cubic aluminum fluoride by LDA -> conduction-band effective mass 0.56 m0
KBiO2 (R-3m) by r2SCAN -> conduction-band effective mass 0.37 m0
LuScTa2O8 (P2) by PBE -> conduction-band effective mass 1.72 m0
ZrSn3S8 (R-3m) by PBEsol -> conduction-band effective mass 0.43 m0
Ga4Cl7 (R-3m), external pressure of 4 GPa by rev-vdW-DF2 -> conduction-band effective mass 0.54 m0
SrAl2HfO6 (P4/mmm) by PBEsol -> conduction-band effective mass 0.55 m0
LaScTa2O8 (Cm) by PBEsol (remark: doubtful) -> conduction-band effective mass 1.51 m0
Y2In3GaN6 (Cm) by mBJ -> conduction-band effective mass 0.32 m0
Cu2GaAlO4 (P2/m) by PBE -> conduction-band effective mass 0.54 m0
KPS3 (C2/m) by PBE (remark: doubtful) -> conduction-band effective mass 1.80 m0
ScInN2 (Pmn21), uniaxial [001] strain of +2.4%, laterally clamped by r2SCAN+D3(BJ) -> conduction-band effective mass 0.34 m0
GaAlSb2 (Cm), +1.6% uniaxial strain along [001] by LDA (remark: doubtful: the gap is so narrow that the bands may be inverted) -> conduction-band effective mass 0.07 m0
In3GaO6 (R3) by PBE -> conduction-band effective mass 0.15 m0
TaNbV2O10 (Pm), ε_[010] = +1%, uniaxial by revPBE -> conduction-band effective mass 2.27 m0
Ge2SiN4 (Pm), +3% (001) biaxial strain, out-of-plane dimension fixed by PBEsol -> conduction-band effective mass 0.29 m0
In4SeS3 (P1), +0.75% biaxial strain in the (001) plane by r2SCAN+D3(BJ) -> conduction-band effective mass 0.31 m0
WMoS4 (R3m), ε_[11-20] = +3%, uniaxial by GFN1-xTB (tight binding) (remark: doubtful: it relaxed to a cell whose proportions differ from the given one's by over 8%) -> conduction-band effective mass 0.83 m0
Ca3ZnO4 (Pm-3m) by LDA -> conduction-band effective mass 0.19 m0
PAsO4 (Pnma), (100) in-plane biaxial strain of -3% by GLLB-SC -> conduction-band effective mass 1.28 m0
BaPbZr2O6 (P4/mmm) by PBEsol -> conduction-band effective mass 0.91 m0
BaMgGe (F-43m) by r2SCAN -> conduction-band effective mass 0.09 m0
CdZn2S2Se (P3m1), (0001) in-plane biaxial strain of -1.2% by PBEsol -> conduction-band effective mass 0.11 m0
CsCa4AsO3 (P-6m2) by RPBE -> conduction-band effective mass 0.40 m0
MgZnGe2O6 (R3), +2.4% uniaxial strain along [11-20], other dimensions held by mBJ -> conduction-band effective mass 0.37 m0